DFT results

| compound | space group | case | functional | remark | work function φ [eV] |
|---|---|---|---|---|---|
| In3Al2P5 | C2/m | (010) surface, 7.5 Å film | HSE06 | doubtful: this k-mesh is coarse for a metal | 4.94 |
| IrZn8 | - | (100) film, about 8 Å thick ({110} on the underlying cubic axes), with Ag for the outermost Zn | optPBE-vdW | - | 4.45 |
| ZnLa$_3$N | - | slab model of the (11$\bar{2}$0) surface, slab thickness of about 11 Å, surface indexed in the ordered cell | PBEsol+SOC | - | 2.29 |
| PtScMg | Pnma, #62 | (001)-oriented surface, 12.4 Å thick | PBEsol | - | 3.45 |
| Ni2Sn3 | - | (0001) film, about 11 Å thick, with Pd for the outermost Ni | HSE06 | - | 4.01 |
| AlIn$_2$Sb$_3$ | Cm, #8 | (010)-oriented surface, 11.5 Å thick | HSE12s+SOC | - | 4.43 |
| chromium tetraphosphide (CrP$_4$) | C2/c, #15 | (001)-oriented surface, 7.9 Å thick | PBEsol | doubtful | 5.18 |
| HfTi2C | Cmmm | (100) surface, 4.6 Å film | BLYP | - | 3.15 |
| Bi$_2$In$_3$Ba$_2$ | - | slab model of the (100) surface, slab thickness of about 12 Å, indexed in the ordered cell, Bi atoms nearest the surface replaced with Pb | WC | - | 2.96 |
| diniobium carbide (Nb$_2$C) | P$\bar{3}$m1, #164 | (10$\bar{1}$0)-oriented surface, 8.1 Å thick | r²SCAN | - | 3.25 |
| Hf3Zr3AuSb2 | P-62m | (10-10) surface, 6.7 Å film | EV93 | - | 3.53 |
| BiBaK | - | slab model of the (11$\bar{2}$0) surface, approx. thickness 12 Å, Au instead of the outermost K | N12-SX | - | 2.87 |
| AgCu2 | - | (11-20) film, about 8 Å thick ({211} on the underlying cubic axes), with Al for the outermost Ag | HSE06 | doubtful | 4.24 |
| Ti2AlN | P63/mmc | (10-10) surface, 10.3 Å film | LDA | - | 3.73 |
| SnAu$_3$Mg$_2$Sr$_3$ | Amm2, #38 | (010)-oriented surface, 6.7 Å thick | r²SCAN | doubtful | 2.68 |
| Y2ScZn | P4mm | (110) surface, 12.1 Å film | HSE06 | - | 3.06 |
| Cu$_2$YLiP$_2$ | - | slab model of the (10$\bar{1}$0) surface, approx. thickness 14 Å, Au instead of the outermost Cu | HSE06 | - | 4.39 |
| AlAu$_4$Mg$_2$Sr | R$\bar{3}$m, #166 | (10$\bar{1}$0)-oriented surface, 3.9 Å thick | r²SCAN | - | 3.10 |
| Ga$_2$BAs$_3$ | I$\bar{4}$m2, #119 | (100)-oriented surface, 5.6 Å thick | r²SCAN | doubtful | 5.05 |
| CuNiScMg | F$\bar{4}$3m, #216 | (110)-oriented surface, 8.8 Å thick | LDA | - | 3.15 |
| SnGaMn | - | slab model of the (001) surface, approx. thickness 12 Å, Ge instead of the outermost Sn | r²SCAN | - | 4.82 |
| GaZn$_2$CuSr | Imm2, #44 | (100)-oriented surface, 8.5 Å thick | r²SCAN | - | 3.47 |
| InTa$_4$Se$_4$S$_4$ | F$\bar{4}$3m, #216 | (001)-oriented surface, 5.2 Å thick | TM | - | 4.46 |
| V$_4$N$_3$ | I4/mmm, #139 | (100)-oriented surface, 6.1 Å thick | PBEsol | - | 3.66 |